Computed values

## amorphous In-Zn oxide (In:Zn = 1:5), Zn atom (bonded to 3 O; to 4 O without the defect; 2.28 Å from the defect) at an O vacancy holding one H (charge +1; as H on metal; the missing O was bonded to 1 In and 3 Zn; nearest metals In at 2.0 Å, Zn at 2.1 Å, Zn at 2.3 Å, Zn at 3.1 Å and Zn at 3.2 Å)
LAK on r2SCAN geometries results
remark: such values missed their lab check; a learned potential made the glass
electric quadrupole interaction constant C_Q(⁶⁷Zn): 43.9 MHz

## amorphous Ga-Zn mixed oxide with a molar Ga-to-Zn ratio of 1:2, Zn atom (bonded to 3 O; to 4 O without the defect; 2.36 Å from the defect) at an O vacancy holding two H (charge +2; as one H on metal and a hydroxyl; the missing O was bonded to 4 Zn; nearest metals Zn at 1.8 Å, Zn at 1.9 Å, Zn at 2.1 Å, Zn at 2.4 Å and Zn at 3.4 Å)
HSE06 on r2SCAN geometries results
remark: such values missed their lab check; a learned potential made the glass
electric quadrupole interaction constant C_Q(⁶⁷Zn): 47.1 MHz

## amorphous Ga-Zn mixed oxide with a molar Ga-to-Zn ratio of 1:5, Zn atom (bonded to 4 O at 1.92 to 2.06 Å), sample 7, generated by quenching, no defect introduced
r²SCAN results
remark: such values missed their lab check; a learned potential made the glass
electric quadrupole interaction constant C_Q(⁶⁷Zn): -12.6 MHz
asymmetry parameter η of the electric field gradient tensor: 0.73

## amorphous Ga-Zn mixed oxide with a molar Ga-to-Zn ratio of 1:1, Zn atom (bonded to 4 O; 3.80 Å from the defect) at an O vacancy (charge 0; the missing O was bonded to 2 Ga and 1 Zn; nearest metals Ga at 1.5 Å, Ga at 1.7 Å, Ga at 3.5 Å, Ga at 3.6 Å and Zn at 3.6 Å)
r²SCAN results
remark: such values missed their lab check; a learned potential made the glass; includes a lasting rearrangement of the glass
electric quadrupole interaction constant C_Q(⁶⁷Zn): 14.0 MHz
asymmetry parameter η of the electric field gradient tensor: 0.75